Simulation summary

crystal & space group & case & functional & 50% thermal conductivity accumulation frequency at 100 nm grain size [cm^-1] & 90% thermal conductivity accumulation frequency at 100 nm grain size [cm^-1] \\
\hline
TaGaMg$_{2}$N$_{4}$ & Pmn2$_{1}$ & at T = 300 K & DFT-r2SCAN & 104 & 263 \\
TiCu$_{4}$S$_{4}$ & I$\bar{4}$2m & at T = 300 K & DFT-r2SCAN & 52 & 80 \\
ordered BaZr$_{0.5}$Ti$_{0.5}$N$_{2}$ & P4mm & at T = 600 K & DFT-r2SCAN & 82 & 459 \\
stannite GaZn$_{2}$CuSe$_{4}$ & I$\bar{4}$2m & at T = 300 K & DFT-r2SCAN & 52 & 108 \\
Ba2MgSb2 & Ibam & at 600 K & r²SCAN+rVV10 & 38 & 91 \\
Ca2BN2H & Pnma & at 600 K & DFT-r2SCAN & 98 & 225 \\
La2P3N7 & C2/c & at 600 K & DFT-r2SCAN & 98 & 528 \\
ordered Ba$_{0.5}$Sr$_{0.25}$Ca$_{0.25}$Te & P2/m & at T = 300 K & r²SCAN+rVV10 & 52 & 90 \\
Sm$_{4}$Si$_{2}$O$_{7}$S$_{3}$ & I4$_{1}$/amd & at T = 600 K & DFT-r2SCAN & 55 & 272 \\
BaSbAsO6 & P312 & at 600 K & DFT-r2SCAN & 83 & 290 \\
Al$_{2}$Ca$_{4}$Si$_{2}$O$_{11}$ & C2 & at T = 300 K & DFT-r2SCAN & 108 & 404 \\
half-Heusler SnPdTi & - & at T = 300 K & DFT-r2SCAN & 75 & 167 \\
Sn$_{3}$FeCu$_{2}$S$_{8}$ & R$\bar{3}$m & at T = 600 K & DFT-r2SCAN & 46 & 135 \\
Mo$_{2}$VCrO$_{6}$ & R3 & at T = 600 K & r²SCAN+U & 110 & 251 \\
Cd$_{2}$Ba$_{2}$As$_{3}$ & C2/m & at T = 300 K & r²SCAN+rVV10 & 41 & 96 \\
Bi$_{2}$CaSe$_{4}$ & R$\bar{3}$m & at T = 600 K & r²SCAN+rVV10 & 42 & 114 \\
Sr$_{6}$HoScB$_{6}$O$_{18}$ & R$\bar{3}$ & at T = 300 K & DFT-r2SCAN & 53 & 208 \\
TaIrMgO$_{6}$ & P4$_{2}$nm & at T = 600 K & DFT-r2SCAN & 73 & 214 \\
HgCdS2 & I-42d & at 300 K & r²SCAN+rVV10 & 58 & 117 \\
chromium niobate (CrNbO$_{4}$) & C2/m & at T = 600 K & r²SCAN+U & 112 & 357 \\
Al$_{3}$Na$_{4}$Ge$_{3}$O$_{12}$Cl & P$\bar{4}$3n & at T = 300 K & DFT-r2SCAN & 52 & 135 \\
YCuO3 & Pbcm & at 300 K & DFT-r2SCAN & 96 & 247 \\
Zn$_{2}$SiTe$_{4}$ & I$\bar{4}$2m & at T = 300 K & r²SCAN+rVV10 & 39 & 75 \\
Co$_{2}$SeO$_{3}$F$_{2}$ & Pnma & at T = 300 K & r²SCAN+U & 71 & 205 \\